formula; space group; case; functional; remark; E − E(R-3m, form 1) [meV per atom]
rhombohedral graphite (carbon); R-3m; started as R-3m (form 2); DFT (r2SCAN); doubtful: it includes the strain energy of another functional's geometry; -2.29
lead dibromide; R-3m; started as R-3m (form 2); DFT (LDA); -; -1.35